Simulation summary

Calculations on an interfacial O vacancy in the SiO2/Si(001) model 3 (5.6 Å from interface 1 in a-SiO2, coordinated by 2 Si) with r²SCAN (remark: one site in one model; shallow levels aren't counted) yield a stable charge q for EV ≤ EF ≤ EC of Si of 0.00 e.